Simulation summary

compound & system & method & remark & subl. entropy (298 K, 1 bar) [J/(mol K)] \\
\hline
solid Mn(C3HF4)(CO)5 (C3HF4 has SMILES FC(F)=[C-]C(F)F) & P21/c molecular crystal with 4 formula units in the primitive unit cell & rev-vdW-DF2 & this method missed its lab check on differences between like compounds; probably too high, as the crystal has no thermal expansion or disorder & 237 \\
solid Al2Mg(acac)4(OiPr)4 & molecular crystal, space group Ccce, 2 formula units per primitive cell & rev-vdW-DF2 & this method missed its lab check on differences between like compounds; probably too high, as the crystal has no thermal expansion or disorder & 308 \\
solid Mo(C5H5)(allyl)(CO)2 & hypothetical molecular crystal isostructural with the Cr analogue, space group P21/c, 8 f.u. per primitive cell, ordered approximation to a disordered crystal & rev-vdW-DF2 & this method missed its lab check on differences between like compounds; probably too high, as the crystal has no thermal expansion or disorder & 199 \\
Lu(iPr-guan)3(s) & molecular solid, P1̄, 2 f.u. per primitive cell, assumed isostructural with the erbium analogue & rev-vdW-DF2 & this method missed its lab check on differences between like compounds; probably too high, as the crystal has no thermal expansion or disorder & 254 \\